Calculated properties

rVV10 gives triclinic PtSe₂Cl₆ [P-1, triclinic] a volume of 26.7 Å³/atom.
PBEsol+D3(BJ) gives rhombohedral ordered Cs₀.₅RbNa₁.₅P [R-3m, rhombohedral] an electron effective mass of 0.12 m_e.
r²SCAN predicts that cubic barium disilicide has a lowest optical phonon at the zone centre (negative if imaginary) of 58.05 cm⁻¹.
rev-vdW-DF2 predicts that monoclinic P₂S [P2₁/m, monoclinic] has an electron effective mass of 0.33 m_e.
PET-OMat-S (machine-learned potential) predicts that Ti2Pd2Zn2InAl [P-4m2] has a bulk modulus of 119 GPa.
PBEsol+D3(BJ) gives tetragonal BaIn₄Ge₂Si [P4/mmm, tetragonal] a density of states within about 0.2 eV of the Fermi level of 0.443 states/eV per atom.
GGA-PBEsol predicts that trigonal ordered Cs₀.₅Rb₀.₅ZnP [P-3m1, trigonal] (remark: doubtful) has a static dielectric constant of 13.2.
rev-vdW-DF2 predicts that orthorhombic VPt₅ [Cmmm, orthorhombic] (with the lattice vectors of TiPt₅) has a magnetic moment of 0.11 μB/atom.